Calculated properties

Formula, Space group, Case, Method, Remark, Result, observed
chromium tribromide, "R3̄, no. 148", "2D sheet, 1L", LDA, -, ionization potential 6.0 eV, -
Pb₅S₄Se, "I4/mmm, no. 139", -, LDA, -, polycrystalline shear modulus in the Voigt-Reuss-Hill approximation 33.13 GPa; modulus of elasticity (Hill average) 84.55 GPa; elastic stiffness c11 105.0 GPa; elastic stiffness c12 68.31 GPa; elastic stiffness c13 15.10 GPa; elastic stiffness c33 159.3 GPa, -
WMoS₂Se₂, "Cm, no. 8", "2D sheet, 3-layer slab", PBE+D3(BJ), doubtful, conduction band minimum below the vacuum level 3.5 eV, -
TaVC, P3m1, -, PBEsol, -, Debye characteristic temperature from elastic data 487.7 K, -
(0 1 0) silica surface, "Pna2₁, no. 33", film thickness 14.1 Å, PBE, -, ionization potential 8.0 eV, SiO2 (amorphous): ionisation energy 9.4 eV
InGaSe₂, "R3m, no. 160", -, LDA, -, cell volume per atom 26 Å³ per atom, -
CdPt3, Pm-3m, "La substituting for Cd, 1 in 8", PBEsol, doubtful, energy of substitution -2.3 eV, -
(1 1 0) Nb₃Mo₄ surface, "C2/m, no. 12", film thickness 9.2 Å, PBEsol, doubtful: it includes the strain energy of another functional's geometry, specific surface energy 3.3 J/m^2, -
KNbS₂, "P6₃/mmc, no. 194", -, MACE-MPA-0 (machine-learned potential), -, formation energy -1.2 eV/atom, -
GaAlN₂, "P3m1, no. 156", "magnesium on the aluminum site (Mg_Al), sublattice concentration 1/9", r2SCAN, "doubtful: the moment doesn't fit the electron count, so bands are partly filled on this k-mesh", total spin magnetic moment of the cell 0.782 μB; max. atomic spin moment ms 0.044 μB, -
(1 1 0) ruthenium surface, "Fm3̄m, no. 225", film thickness 13.2 Å, PET-OMAD-S (machine-learned potential), -, specific surface energy 3.2 J/m^2, -
Pt₂GeSi, -, "thin film exposing the (100) face, ~8 Å thick ({110} of the parent tetragonal lattice), outermost Ge replaced by Ta", PBE, -, workfunction 4.7 eV, -